Computed values

r2SCAN + spin-orbit coupling predicts that holes in HfB2O5 in P21/c has an absolute Seebeck coefficient S(T = 600 K) at doping level N = 1e+18 cm⁻³ of 820 μV K⁻¹, an absolute Seebeck coefficient S(T = 600 K) at doping level N = 1e+19 cm⁻³ of 622 μV K⁻¹, an absolute Seebeck coefficient S(T = 600 K) at doping level N = 1e+20 cm⁻³ of 424 μV K⁻¹ and an absolute Seebeck coefficient S(T = 600 K) at doping level N = 1e+21 cm⁻³ of 230 μV K⁻¹.
HSE06 + spin-orbit coupling predicts that electrons in monoclinic lanthanum arsenide (LaAs2) in P21/c, monoclinic has an absolute Seebeck coefficient S(T = 600 K) at doping level N = 1e+18 cm⁻³ of -166 μV K⁻¹, an absolute Seebeck coefficient S(T = 600 K) at doping level N = 1e+19 cm⁻³ of -333 μV K⁻¹, an absolute Seebeck coefficient S(T = 600 K) at doping level N = 1e+20 cm⁻³ of -164 μV K⁻¹ and an absolute Seebeck coefficient S(T = 600 K) at doping level N = 1e+21 cm⁻³ of -48 μV K⁻¹.
r2SCAN + spin-orbit coupling gives holes in monoclinic Na2TeO3 in P21/c, monoclinic an absolute Seebeck coefficient S(T = 600 K) at doping level N = 1e+18 cm⁻³ of 650 μV K⁻¹, an absolute Seebeck coefficient S(T = 600 K) at doping level N = 1e+19 cm⁻³ of 452 μV K⁻¹, an absolute Seebeck coefficient S(T = 600 K) at doping level N = 1e+20 cm⁻³ of 258 μV K⁻¹ and an absolute Seebeck coefficient S(T = 600 K) at doping level N = 1e+21 cm⁻³ of 91 μV K⁻¹.
HSE06 + spin-orbit coupling predicts that holes in triclinic Ge5Si11 in P1, triclinic has an absolute Seebeck coefficient S(T = 600 K) at doping level N = 1e+18 cm⁻³ of 578 μV K⁻¹, an absolute Seebeck coefficient S(T = 600 K) at doping level N = 1e+19 cm⁻³ of 383 μV K⁻¹, an absolute Seebeck coefficient S(T = 600 K) at doping level N = 1e+20 cm⁻³ of 202 μV K⁻¹ and an absolute Seebeck coefficient S(T = 600 K) at doping level N = 1e+21 cm⁻³ of 56 μV K⁻¹.
HSE06 + spin-orbit coupling gives electrons in α-NaOH in Cmcm, orthorhombic an absolute Seebeck coefficient S(T = 600 K) at doping level N = 1e+18 cm⁻³ of -496 μV K⁻¹, an absolute Seebeck coefficient S(T = 600 K) at doping level N = 1e+19 cm⁻³ of -300 μV K⁻¹ and an absolute Seebeck coefficient S(T = 600 K) at doping level N = 1e+20 cm⁻³ of -126 μV K⁻¹.
r2SCAN + spin-orbit coupling gives holes in orthorhombic barium calcium magnesium telluride (BaCaMgTe3) in Cmcm, orthorhombic an absolute Seebeck coefficient S(T = 600 K) at doping level N = 1e+18 cm⁻³ of 577 μV K⁻¹, an absolute Seebeck coefficient S(T = 600 K) at doping level N = 1e+19 cm⁻³ of 382 μV K⁻¹, an absolute Seebeck coefficient S(T = 600 K) at doping level N = 1e+20 cm⁻³ of 207 μV K⁻¹ and an absolute Seebeck coefficient S(T = 600 K) at doping level N = 1e+21 cm⁻³ of 75 μV K⁻¹.
r2SCAN + spin-orbit coupling predicts that holes in LiMg2Ga in Fm-3m (remark: The undoped crystal's own electrons and holes change the coefficient by 10 μV/K or more up to 10²¹ per cm³ at 300 K, up to 10²¹ at 600 K and up to 10²¹ at 900 K, and the second set's often at heavier doping and lower temperature too. Those values, of which some even have their sign reversed, hang on the overlap, and on giving electrons and holes the same relaxation time. r2SCAN can close a real gap. HSE06 gives these bands no gap) has an absolute Seebeck coefficient S(T = 600 K) at doping level N = 1e+18 cm⁻³ of -2 μV K⁻¹, an absolute Seebeck coefficient S(T = 600 K) at doping level N = 1e+19 cm⁻³ of -2 μV K⁻¹, an absolute Seebeck coefficient S(T = 600 K) at doping level N = 1e+20 cm⁻³ of -1 μV K⁻¹ and an absolute Seebeck coefficient S(T = 600 K) at doping level N = 1e+21 cm⁻³ of 5 μV K⁻¹.
HSE06 + spin-orbit coupling gives electrons in tetragonal Ag2BeSiS4 in I-4, tetragonal an absolute Seebeck coefficient S(T = 600 K) at doping level N = 1e+18 cm⁻³ of -435 μV K⁻¹, an absolute Seebeck coefficient S(T = 600 K) at doping level N = 1e+19 cm⁻³ of -247 μV K⁻¹ and an absolute Seebeck coefficient S(T = 600 K) at doping level N = 1e+20 cm⁻³ of -116 μV K⁻¹.